Calculated properties

| Crystal | Symmetry | System | Functional | Density of electronic states g(E) within roughly 0.2 eV on either side of the Fermi level [states/eV per atom] | Spin polarisation near the Fermi level [%] | Maximum spin magnetic moment on a single atom [μ_B] | E(ε) − E(0) [meV atom⁻¹] | Direction-averaged in-plane stress σ_ip (positive for tension) [GPa] |
|---|---|---|---|---|---|---|---|---|
| CoNi2Cu2 | R3m | -1.5% biaxial strain in the (0001) plane, other dimensions held | PBEsol | 0.923 | -51.46 | 1.541 | 7.981 | -8.203 |